DFT results

- GaGeTe (#166), isolated sheet, 2 layers: PBE+D2 calculated lowest direct bandgap 0.593 eV
- In₃GaTe₂Se₂ (#8), isolated sheet, 2 layers: HSE06 calculated lowest direct bandgap 1.460 eV